Calculated properties

Task: estimate the transition-state theory on ωB97M-V//r2SCAN+rVV10 result for bis(tert-butylimido)bis(dimethylamido)molybdenum adsorbed on methyl-terminated amorphous SiO₂ with residual OH (2.8 Si-CH₃ and 1.4 OH per nm²), a model of SiOCH (1.45 nm² supercell) (remark: not checked against measurements; one patch of a glass that a learned potential made; the slab may have a lower form).
Answer: activation energy for molecular desorption from the Arrhenius equation at 250 °C 1.01 eV, log10[k_des,mol (s⁻¹)] at 150 °C 8.1, log10[k_des,mol (s⁻¹)] at 250 °C 10.4, log10[k_des,mol (s⁻¹)] at 350 °C 12.0 and log10[k_des,mol (s⁻¹)] at 450 °C 13.1

Q: What does DFT (r2SCAN) give for tetragonal (P42/nmc) ZrO₂ co-doped with 3.12 at.% Y and 3.12 at.% Ta (cation basis) (fully relaxed, single Zr₃₀YTaO₆₄ SQS) (remark: the same calculation in r2SCAN+rVV10 missed its lab check; functionals disagree widely)?
A: The mean static k value at fixed strain is 94.0, the ε_min^S (static, smallest principal value) is 19.8, the middle principal static relative permittivity at fixed strain is 82.1 and the highest principal static relative permittivity at constant strain is 180.2.

Task: estimate the HSE06 on r2SCAN+rVV10 geometries result for h-BN-like layered hexagonal AlN (layers held flat) (σ = 0) (remark: this method missed its lab check).
Answer: calculated energy band gap 4.8 eV

Task: estimate the PBEsol ΔSCF on r2SCAN+rVV10 geometries result for a surface Ga atom (bonded to 3 O, and to C of the adsorbate; 1.8 Å below the adsorbate-free surface's top heavy atom) beside intact adsorbed CO on bare a-InGaZnO₄ surface (0.86 nm⁻² coverage) (remark: its lab check passed, but had no case like this; one small patch, and a learned potential made the glass; its calibration, in a metal, may not carry over; a bond of the surface opens).
Answer: Ga 2p3/2 binding energy (referenced to the vacuum level of the adsorbate-free surface, calibrated to one measured line) 1122.70 eV

Task: estimate the HSE06 on r2SCAN geometries result for an O atom (bonded to 2 In and 1 Ga; 3.40 Å from the defect) at an O vacancy (charge 0; the missing O was bonded to 2 In, 1 Ga and 1 Zn; nearest metals Zn at 1.4 Å, In at 2.3 Å, In at 2.4 Å, Ga at 2.4 Å and Zn at 3.5 Å) in amorphous In-Ga-Zn oxide (In:Ga:Zn = 2:1:1) (remark: such values missed their lab check; a learned potential made the glass; it may ionize in a larger cell).
Answer: ¹⁷O quadrupole coupling C_Q (eQV_zz/h) 3.66 MHz

Task: estimate the ωB97M-V//r2SCAN+rVV10 result for the reaction O-H* + Hf(NMe2)4 → O-Hf(NMe2)3* + HNMe2 (Hf(NMe2)4 = tetrakis(dimethylamido)hafnium) at a full inhibitor layer of butylamine (bound by BuNH2 + OH* → C4H10N* + H2O; 4.2 per nm²) on amorphous HfO₂ film surface with an areal OH density of 6.7/nm² (1.19 nm² supercell) (remark: not checked against measurements; a surface atom is drawn up, over an unknown barrier; one patch of a glass that a learned potential made).
Answer: energy change of reaction from isolated reactants to adsorbed products 0.80 eV and reaction energy from the separated reactants to the separated products 0.95 eV

Q: What does DFT-PBEsol give for C_N in θ-TaN (space group #187) (remark: not checked against measurements)?
A: The Ω_rel is 1.4 Å3, the dE_f/dε for biaxial strain in the (001) plane, tension positive is -64 meV/% and the ∂E_form/∂ε for [100] uniaxial loading with free lateral relaxation, tensile strain positive is -23 meV/%.

Q: What does HSE06 ΔSCF on r2SCAN geometries give for P_Al in α-Al₂O₃ (charge -2, atom: O with 3 Al at 1.83 to 1.92 Å and 1 P at 1.94 Å, 1.9 Å from the defect) (remark: such values missed their lab check)?
A: The O 1s binding energy shift with respect to the pristine bulk is -1.23 eV.

Task: estimate the transition-state theory on r2SCAN+rVV10 result for the reaction AsH3(g) → AsH2* + H* (dissociative adsorption) at two atoms of one trimer (bare As and bare As) on clean GaAs(111)B-2×2 (1.66 nm² cell) (remark: this method missed its lab check on barriers).
Answer: base-10 logarithm of the per-site rate (s⁻¹, per free site) of barrier crossing from the gas at 1 Torr and 400 °C -10.5, base-10 logarithm of the per-site rate (s⁻¹, per free site) of barrier crossing from the gas at 1 Torr and 550 °C -8.0, base-10 logarithm of the per-site rate (s⁻¹, per free site) of barrier crossing from the gas at 1 Torr and 700 °C -6.2, lg(k/s⁻¹), adsorbed state → TS, at 400 °C -2.8 and lg(k/s⁻¹), adsorbed state → TS, at 550 °C 0.0

Task: estimate the PBEsol ΔSCF on r2SCAN+rVV10 geometries result for a surface Cu atom (bonded to 9 Cu, and to O of the adsorbate; 0.1 Å above the adsorbate-free surface's top heavy atom; one of 2 alike) beside intact adsorbed NO2 on clean Cu(111) surface (1.14 nm⁻² coverage).
Answer: Cu 2p3/2 core-electron binding energy (CEBE) from E_F on a scale anchored to one measured line 932.55 eV and binding energy offset of the copper 2p3/2 photoemission peak from the substrate's own peak -0.26 eV

Task: estimate the DD-PBE0 on r2SCAN geometries result for an additional gallium atom in the amorphous Al₂O₃ matrix (ε_F = E_g/2, referenced to the VBM) (remark: not checked against measurements; a learned potential made the glass).
Answer: preferred charge state 3 e

Q: What does r2SCAN-D4//ωB97X-D3(BJ) give for gaseous Te(NMe2) (name: (dimethylamido)tellurium) (remark: not checked against measurements)?
A: The ionization energy without geometry relaxation is 7.40 eV, the adiabatic ionization potential is 7.45 eV, the vertical electron affinity (VEA) is 1.04 eV, the adiabatic electron affinity is 1.52 eV and the vertical detachment energy (VDE) of the anion is 1.68 eV.

Q: What does hybrid DFT (HSE06) give for SrPdSi (space group P213) (r2SCAN structure)?
A: The ballistic-limit conductance per cross-sectional area, current crossing the (001) plane is 0.173 ×10¹⁵ S/m², the ballistic-limit conductance per cross-sectional area, current crossing the (110) plane is 0.185 ×10¹⁵ S/m² and the ballistic-limit conductance per cross-sectional area, current crossing the (111) plane is 0.190 ×10¹⁵ S/m².

Q: What does LAK on r2SCAN geometries give for an In atom (bonded to 6 O; 3.04 Å from the defect) at interstitial H (charge +1; as a hydroxyl; nearest metals In at 2.7 Å, In at 2.7 Å, In at 2.8 Å, In at 3.0 Å and In at 3.1 Å) in amorphous In-Ga-Zn-O (In:Ga:Zn = 4:1:1) (remark: such values missed their lab check, which had only other elements; a learned potential made the glass; the structure isn't a minimum in HSE06; includes a lasting rearrangement of the glass)?
A: The nuclear quadrupole interaction constant C_Q(¹¹⁵In) is 266 MHz.

Task: estimate the r2SCAN with semicore states result for an In atom (bonded to 6 O at 2.12 to 2.45 Å) in amorphous In-Ga-O with In:Ga = 2:1 (melt-quench model no. 1, without defects) (remark: such values missed their lab check, which had only other elements; a learned potential made the glass).
Answer: nuclear quadrupole interaction constant C_Q(¹¹⁵In) 266 MHz

Q: What does DFT-PBEsol give for interstitial iron (Feᵢ) diffusion in β-Ga₂O₃ (path: the lowest for long-range travel along one line, charge +2) (remark: a rival form or path lies close; the supercell may bias an open shell's anisotropy; not checked against measurements)?
A: The lowest eigenvalue of the saddle-point elastic dipole tensor relative to the orientation-averaged ground state (positive for lattice expansion) is -8.5 eV, the ΔP_2 (ΔP_1 ≤ ΔP_2 ≤ ΔP_3), principal values of the saddle-point elastic dipole minus the orientation-averaged ground-state dipole, positive = expansive is -7.2 eV and the maximum eigenvalue of the elastic dipole difference P_saddle − ⟨P_gs⟩, with ⟨ ⟩ the average over orientations (positive = expansive) is 3.6 eV.

Task: estimate the rev-vdW-DF2 result for Al(CH3)3Br adsorbed on Mo(110) (remark: this method missed its lab check; an adsorbate has partly split; a pose with a barely broken bond is lower; some starts fell apart, so it may be short-lived).
Answer: formation energy relative to Al(s), HBr(g), CH₄(g) and H₂(g) -0.98 eV

Q: What does optB88-vdW//r2SCAN+rVV10 give for the reaction [C2H5O]* + Ru(EtCp)2 → EtCp* + [C2H5O]Ru(EtCp) (Ru(EtCp)2 = bis(ethylcyclopentadienyl)ruthenium) at a full inhibitor layer of ethanol (bound by EtOH + OH* → C2H5O* + H2O; 5.6 per nm²), less one molecule per cell, on Cu₂O(100) with 5.6 bridging OH/nm² (model of native copper oxide) (1.43 nm² supercell) (remark: not checked against measurements; from a constrained structure, not a true saddle)?
A: The apparent barrier (transition state vs. separated reactants) is 3.90 eV and the activation barrier from the adsorbed state is 4.80 eV.

Q: What does r2SCAN+rVV10 with PBEsol's Born charges and ε∞ give for perovskite-phase BaTiO₃ with Zr occupying 6 of the Ti sites in 8 formula units (one quasi-random atomic arrangement, lattice vectors frozen at their stress-free values, symmetry P4mm, pseudo-cubic axes a, b, c from shortest to longest, one domain at 0 K) (remark: not checked against measurements; the cell is polar, so this may be a frozen ferroelectric's response; its symmetry isn't settled)?
A: The ε_r along b between E = −1 and +1 MV/cm is 88.7, the b-axis polarization induced by an electric field of 1 MV/cm is 7.77 μC cm⁻² and the charged energy density for a b-axis field of 1 MV/cm is 3.52 J/cm³.

Q: What does RPBE give for Zr migration by the vacancy mechanism in hcp Ru (space group P63/mmc) (path: the lowest for long-range travel, on Ru's site, paired with a vacancy of Ru) (remark: a rival form or path lies close; the same calculation in PBEsol missed its lab check)?
A: The ΔV_m (> 0 if the migration barrier rises under compression) is 3.1 Å3, the ∂E_m/∂ε_biax in the (001) plane, tensile strain positive is -66 meV/%, the lowest (signed) strain coefficient of the migration energy among orientations, under uniaxial tension along [100] is -67 meV/% and the maximum strain derivative of the migration barrier over orientations, uniaxial stress along [100] (tensile strain positive) is 29 meV/%.

Q: What does PBE0-D3(BJ)//ωB97X-D3(BJ) give for the gas-phase DEA reaction SiF₃O + e⁻ → SiOF₂ + F⁻ (remark: not checked against measurements)?
A: The minimum energy thermochemically required for the reaction at 0 K is 0.97 eV.

Q: What does B2GP-PLYP-D3(BJ)//ωB97X-D3(BJ) give for the gas-phase ion-pair formation e⁻ + OtBu → Me2CO⁺ + CH3⁻ + e⁻ (parent molecule: tert-butoxyl radical) (remark: not checked against measurements)?
A: The minimum energy thermochemically required for the reaction at 0 K is 9.66 eV.

Task: estimate the RPBE//rev-vdW-DF2 result for SiClOH adsorbate on the silicon-terminated (112) face of tetragonal-phase WSi₂ (remark: the same calculation in rev-vdW-DF2 missed its lab check).
Answer: formation energy w.r.t. H₂O(g) + SiH₄(g) + HCl(g) + H₂(g) -1.52 eV

Task: estimate the ωB97M-V/SMD//B3LYP-D4 result for Si–Si bond rupture in aqueous medium with HF as the etching species (silicon represented by the cluster SiH₂(OH)–SiH₂SiH₃) (3 additional explicit H₂O, etchant at 1 mol L⁻¹, associative reaction path) (remark: this method missed its lab check; in ωB97M-V/SMD it lies below a neighboring minimum, so is no barrier from that side).
Answer: TS3 free energy referenced to the free reactants (H transfer, 25 °C) 54.3 kJ/mol